PW6B95-D3(BJ)//ωB97X-D3(BJ) predicts that the gas-phase protolysis Hf(N(CH3)2)4 + H2O2 → Hf(N(CH3)2)3(OOH) + HN(CH3)2 (remark: the same calculation in ωB97M-V missed its lab check on activation energies; part of the path wasn't followed, so the barrier may be higher) has a singlet TS enthalpy relative to isolated reactants (T = 298 K) of -51.3 kJ mol⁻¹.
ωB97M-V//ωB97X-D3(BJ) predicts that the gas-phase reaction of tetracarbonyl(cyclopentadienyl)tantalum with CH3OH to form Ta(CH3O)(CO)4 and cyclopentadiene (remark: this method missed its lab check on activation energies) has a singlet TS enthalpy relative to isolated reactants (T = 298 K) of 121.8 kJ mol⁻¹.
PW6B95-D3(BJ)//ωB97X-D3(BJ) gives the homogeneous gas-phase protolytic reaction between W(NH2)Cl4 and NH3 producing W(NH2)2Cl3 and HCl (remark: the same calculation in ωB97M-V missed its lab check on activation energies; strong spin-orbit coupling is left out) a 298 K activation enthalpy for the doublet channel measured from the separated-reactant asymptote of 26.9 kJ mol⁻¹.
PW6B95-D3(BJ)//ωB97X-D3(BJ) gives the gas-phase abstraction MoH2(EtCp)2 + OH → MoH2(cyclo[C(CH2CH2)CHCHCHCH])(EtCp) + H2O (remark: the same calculation in ωB97M-V missed its lab check on activation energies) a 298 K activation enthalpy for the doublet channel measured from the separated-reactant asymptote of -5.0 kJ mol⁻¹.
ωB97M-V//ωB97X-D3(BJ) predicts that gas-phase Cu(Me-amd) + O -> Cu(CH3NC(CH2)NCH3) + OH (Me-amd: N,N'-dimethylacetamidinate) (remark: this method missed its lab check on activation energies; the saddle lies below the separated products) has an activation enthalpy at 298 K relative to the separated reactants on the triplet surface of -107.7 kJ mol⁻¹.
PBE0-D3(BJ)//ωB97X-D3(BJ) (ωB97X-V for some structures) predicts that the gas-phase reaction MoO2(acac)2 + cyclo[NHSiH2NHSiH2] → MoO2(cyclo[NSiH2NHSiH2])(acac) + Hacac (second reactant: a molecular model of a silazane ring of two Si; surface modeled: silicon nitride; Hacac: acetylacetone (enol), acac: acetylacetonate) (remark: not checked against measurements; the saddle lies below the separated products; a structure keeps a stray imaginary mode) has a singlet TS enthalpy relative to isolated reactants (T = 298 K) of -4.0 kJ mol⁻¹.
PW6B95-D3(BJ)//ωB97X-D3(BJ) predicts that the gas-phase protolysis Ti(N(CH3)2)2Cl2 + CH3OH → Ti(N(CH3)2)(CH3O)Cl2 + HN(CH3)2 (remark: the same calculation in ωB97M-V missed its lab check on activation energies) has a singlet TS enthalpy relative to isolated reactants (T = 298 K) of -2.8 kJ mol⁻¹.
CCSD(T)//ωB97X-D3(BJ) gives the homogeneous gas reaction in which SiBr4 and GeH4 swap ligands to yield SiHBr3 and GeH3Br (remark: not checked against measurements; its basis overbinds saddles with such heavy atoms, so the barrier is probably too low) a singlet TS enthalpy relative to isolated reactants (T = 298 K) of 196.2 kJ mol⁻¹.
r2SCAN-D4//ωB97X-D3(BJ) predicts that the gas-phase oxidative addition Ru(CO)3 + HF → RuHF(CO)3 (remark: the same calculation in ωB97M-V missed its lab check on activation energies) has a singlet TS enthalpy relative to isolated reactants (T = 298 K) of -32.7 kJ mol⁻¹.
PBE0-D3(BJ)//ωB97X-D3(BJ) predicts that the homogeneous gas-phase protolytic reaction between Mo(NH2)2Cl3 and NH3 producing Mo(NH2)3Cl2 and HCl (remark: the same calculation in ωB97M-V missed its lab check on activation energies; the saddle lies below the separated products) has a 298 K activation enthalpy for the doublet channel measured from the separated-reactant asymptote of -6.1 kJ mol⁻¹.
ωB97M-V//ωB97X-D3(BJ) (ωB97X-V for some structures) predicts that the gas-phase oxygen transfer Ru(cymene) + N2O → RuO(cymene) + N2 (cymene: p-cymene) (remark: this method missed its lab check on activation energies; a lower saddle may exist; a far lower saddle may exist) has a singlet TS enthalpy relative to isolated reactants (T = 298 K) of -20.1 kJ mol⁻¹.
PBE0-D3(BJ)//ωB97X-D3(BJ) gives the gas-phase protolysis Nb((CH3)3CN)(N(CH3)2)3 + CH3CH(CH3)OH → Nb(CH3CH(CH3)O)((CH3)3CN)(N(CH3)2)2 + HN(CH3)2 (remark: the same calculation in ωB97M-V missed its lab check on activation energies) a singlet TS enthalpy relative to isolated reactants (T = 298 K) of -29.2 kJ mol⁻¹.
ωB97M-V//ωB97X-D3(BJ) gives the gas-phase abstraction Ru(CH2CHCH2)2(cod) + H → Ru(cyclo[CH2CH2CHCHCH2CHCHCH])(CH2CHCH2)2 + H2 (cod: 1,5-cyclooctadiene) (remark: this method missed its lab check on activation energies) a 298 K activation enthalpy for the doublet channel measured from the separated-reactant asymptote of 15.3 kJ mol⁻¹.
r2SCAN-D4//ωB97X-D3(BJ) predicts that the homogeneous gas-phase protolytic reaction between BBr(OH)2 and H2O producing B(OH)3 and HBr (remark: the same calculation in ωB97M-V missed its lab check on activation energies) has a singlet TS enthalpy relative to isolated reactants (T = 298 K) of 20.2 kJ mol⁻¹.
r2SCAN-D4//ωB97X-D3(BJ) predicts that the gas-phase ligand exchange GaF3 + Si(CH3)3(N(CH3)2) → Ga(N(CH3)2)F2 + SiF(CH3)3 (remark: not checked against measurements; the saddle lies below the separated products) has a singlet TS enthalpy relative to isolated reactants (T = 298 K) of -79.5 kJ mol⁻¹.
PBE0-D3(BJ)//ωB97X-D3(BJ) gives the homogeneous gas-phase protolytic reaction between AlF3 and PH3 producing Al(PH2)F2 and HF (remark: the same calculation in ωB97M-V missed its lab check on activation energies; the saddle lies below the separated products) a singlet TS enthalpy relative to isolated reactants (T = 298 K) of 68.7 kJ mol⁻¹.
r2SCAN-D4//ωB97X-D3(BJ) predicts that the homogeneous gas-phase protolytic reaction between Ru(NH2)2F3 and NH3 producing Ru(NH2)3F2 and HF (remark: the same calculation in ωB97M-V missed its lab check on activation energies; the saddle lies below the separated products) has a 298 K activation enthalpy for the doublet channel measured from the separated-reactant asymptote of -5.9 kJ mol⁻¹.
r2SCAN-D4//ωB97X-D3(BJ) gives the homogeneous gas-phase protolytic reaction between WH2Br3 and H2 producing WH3Br2 and HBr (remark: the same calculation in ωB97M-V missed its lab check on activation energies; the saddle lies below the separated products; strong spin-orbit coupling is left out) a 298 K activation enthalpy for the doublet channel measured from the separated-reactant asymptote of 102.3 kJ mol⁻¹.
PBE0-D3(BJ)//ωB97X-D3(BJ) gives the homogeneous gas-phase protolytic reaction between Ta(CH3)3ClF and HF producing Ta(CH3)3F2 and HCl (remark: the same calculation in ωB97M-V missed its lab check on activation energies) a singlet TS enthalpy relative to isolated reactants (T = 298 K) of 16.9 kJ mol⁻¹.
r2SCAN-D4//ωB97X-D3(BJ) predicts that the gas-phase Ir(hfac)(CO)2 + SiH2Cl2 oxidative addition yielding IrH(SiHCl2)(hfac)(CO)2 (hfac: hexafluoroacetylacetonate) (remark: the same calculation in ωB97M-V missed its lab check on activation energies) has a singlet TS enthalpy relative to isolated reactants (T = 298 K) of 42.8 kJ mol⁻¹.
ωB97M-V//ωB97X-D3(BJ) predicts that the gas-phase oxidative addition Cu(hfac) + CH3CH2I → Cu(C2H5)(hfac)I (hfac: hexafluoroacetylacetonate) (remark: this method missed its lab check on activation energies; backside and radical paths weren't searched) has a singlet TS enthalpy relative to isolated reactants (T = 298 K) of -30.3 kJ mol⁻¹.
ωB97M-V//ωB97X-D3(BJ) predicts that the gas-phase abstraction Mo((CH3)3CN)2(N(CH3)2)2 + CH3 → Mo(CH3C(CH2)(CH3)N)((CH3)3CN)(N(CH3)2)2 + CH4 (remark: this method missed its lab check on activation energies) has a 298 K activation enthalpy for the doublet channel measured from the separated-reactant asymptote of 47.8 kJ mol⁻¹.
r2SCAN-D4//ωB97X-D3(BJ) predicts that the gas-phase ligand exchange BCl(CH3)2 + Al(CH3)3 → B(CH3)3 + Al(CH3)2Cl (remark: not checked against measurements) has a singlet TS enthalpy relative to isolated reactants (T = 298 K) of -27.3 kJ mol⁻¹.
PBE0-D3(BJ)//ωB97X-D3(BJ) predicts that the protonolysis reaction ReF6 + CH3CH(CH3)OH → Re(CH3CH(CH3)O)F5 + HF in the gas phase (remark: the same calculation in ωB97M-V missed its lab check on activation energies; strong spin-orbit coupling is left out) has a 298 K activation enthalpy for the doublet channel measured from the separated-reactant asymptote of 28.0 kJ mol⁻¹.